Q: What does ωB97M-V//ωB97X-D3(BJ) give for gaseous Cu(O2CH)2 (name: bis(formato)copper) (remark: spin-contaminated)?
A: The O 2p contribution to the hole orbital after ionisation without geometry relaxation is 62 %, the Cu 3d contribution to the hole orbital after ionisation without geometry relaxation is 36 % and the hole-orbital RMS radius (vertical ionisation) is 1.6 Å.

Q: What does HSE06 on r²SCAN geometries give for an O atom (bonded to 2 In and 1 Ga; to 2 In, 1 Ga and 1 Zn without the defect; 2.59 Å from the defect) at an O vacancy (charge 0; the missing O was bonded to 2 In, 1 Ga and 1 Zn; nearest metals In at 2.1 Å, Zn at 2.2 Å, In at 2.3 Å, Ga at 2.4 Å and Zn at 3.3 Å) in InGaZnO4 in the amorphous state (remark: such values missed their lab check; a learned potential made the glass; the sign means little, as η is near 1)?
A: The nuclear quadrupole coupling constant C_Q of ¹⁷O is 3.28 MHz.

Q: What does ωB97M-V/C-PCM//B3LYP-D4 give for the Si–O bond-breaking reaction with two HF in aqueous etching of SiO2, modeled by the SiF3-OSiH3 cluster (associative route in 1 M pre-associated etchant with 3 extra explicit solvent waters) (remark: this method missed its lab check)?
A: The free energy of the pre-reaction complex with respect to the isolated reactants at 25 °C is 31.2 kJ mol⁻¹, the ΔG‡(TS1) vs. separated reactants (Si–F formation + H transfer, 25 °C) is 37.1 kJ mol⁻¹, the Gibbs free energy at 25 °C of adduct intermediate Int1 referenced to the infinitely separated reactants is 27.1 kJ mol⁻¹, the Gibbs free energy of TS2 (Si–F bond formation and 2 H transfers) relative to the separated reactants at 25 °C is 51.3 kJ mol⁻¹, the ΔG(IM2) relative to isolated reactants (adduct, T = 25 °C) is 10.6 kJ mol⁻¹ and the G(TS3, Si-O breaking + H transfer) − G(separated reactants) at 25 °C is 28.6 kJ mol⁻¹.

Q: What does RPBE//rev-vdW-DF2 give for WOI3 on the (110) surface of tungsten (remark: the same calculation in rev-vdW-DF2 missed its lab check on binding energies; some starts fell apart, so it may be short-lived)?
A: The harmonic ΔG_ads at 200 °C, 10 Pa is -2.39 eV, the harmonic ΔG_ads at 300 °C, 10 Pa is -2.08 eV and the harmonic ΔG_ads at 400 °C, 10 Pa is -1.76 eV.

Task: estimate the rev-vdW-DF2 result for an ordered monolayer of the amine C6H7N (R-NH2 → RNH2*, R = phenyl) on bare Cu(111) surface (packing density 5.21 molecules/nm², 2 per supercell) (remark: this kind of calculation missed its lab check; such changes were mostly too negative; not every molecule is bonded to the surface).
Answer: work function change upon coating -1.07 eV

Task: estimate the ωB97M-V//ωB97X-D3(BJ) result for the gas-phase dissociative electron attachment e⁻ + InCl(NMe3) → In(NMe3) + Cl⁻ (remark: not checked against measurements).
Answer: Eth (thermochemical, 0 K) 1.05 eV

Q: What does r²SCAN+rVV10 give for a surface Mo atom (bonded to O, H and 10 Mo; 1.2 Å below the adsorbate-free surface's top heavy atom; one of 2 alike) beside reacted SiH3(NMe2) (split into C2H8NSi (on Mo and O) and H (on Mo)) on Mo(110), with half a layer of O in threefold hollows (2×1) (coverage 0.89 per nm²) (remark: other products may be lower)?
A: The Mo–O bond length is 2.05 Å, the Mo–H bond length is 2.06 Å, the shortest Mo-Mo bond distance is 2.61 Å and the longest Mo–Mo bond length is 3.21 Å.

Q: What does r²SCAN on r²SCAN+rVV10 geometries give for a C atom (bonded to 2 O and C, and to N of the surface) of intact adsorbed acetic acid on clean AlN(10-10) slab (adsorbed at a surface density of 1.08 × 10¹⁴ per cm²) (remark: at best metastable, as a reacted form is lower)?
A: The initial-state Bader charge of C (no core hole) is 1.36 e, the final-state Bader charge of C, including the core-hole charge is 0.22 e and the Bader electron gain ΔN of the adsorbate in response to core ionization (overestimates the transferred charge) is 0.61.

Q: What does rev-vdW-DF2 give for SiH3OCH3* → CH3O* + SiH3* on Si-terminated NbSi2(10-12) (remark: this method missed its lab check; the barrier may be too low, as DFT didn't follow the whole path)?
A: The activation energy (Ea) relative to the adsorbed reactant state is 0.26 eV and the saddle-point energy with respect to the gaseous reactant is -0.92 eV.

Q: What does B2GP-PLYP-D3(BJ)//ωB97X-D3(BJ) give for the gas-phase ion-pair formation e⁻ + RuH → Ru⁺ + H⁻ + e⁻ (remark: not checked against measurements; includes a large, rough spin-orbit shift; an atom's spin-orbit lowering may be too small)?
A: The Eth (thermochemical, 0 K) is 9.17 eV.

Q: What does ωB97X-D3(BJ) give for gaseous Si2F6⁻ (doublet, anion of: hexafluorodisilane)?
A: The zero-point energy EZP is 0.470 eV, the lowest harmonic frequency is 33 cm^-1 and the max. harmonic vib. freq. is 840 cm^-1.

Q: What does PBE0-D4//rev-vdW-DF2 give for solid W(C4H6)3 (C4H6 has SMILES C=CC=C) (ordered model of a disordered molecular solid, space group P63/m, 2 formula units in the primitive cell, assumed isostructural with the molybdenum analog) (remark: the same calculation in rev-vdW-DF2 missed its lab check on differences between like compounds; melting and decomposition are ignored; this method overstates metal-organics' vapor pressures, on average over tenfold)?
A: The base-10 logarithm of the vapor pressure in Pa at 25 °C is 0.8, the base-10 logarithm of the vapor pressure in Pa at 75 °C is 2.8, the base-10 logarithm of the vapor pressure in Pa at 125 °C is 4.2, the base-10 logarithm of the vapor pressure in Pa at 175 °C is 5.3 and the temperature giving 1 Torr saturation vapor pressure over the solid is 330 K.